Cl2 on α-quartz SiO2(0001) with 9.7 geminal silanols per nm², molecularly adsorbed at 0.70 per nm² by rev-vdW-DF2//r2SCAN+rVV10 (remark: the same calculation in r2SCAN+rVV10 missed its lab check) → adsorption energy (negative if bound) -0.21 eV